Computed values

Within HSE, CaZrTeO6 (P312, No. 149) is found to have a computed smallest valence-to-conduction band separation at the same k-point of 4.75 eV.
Within DFT-LDA, Ca2Pt2Ge (C2/c, No. 15) is found to have an E_f of -1.00 eV per atom.
AlSiS (R-3m, No. 166) was studied in HSE, where its computed smallest valence-to-conduction band separation at the same k-point equals 2.16 eV.
CuNbO3 (C2/m, No. 12) was studied in GGA-PBEsol, where its E_f equals -1.98 eV per atom.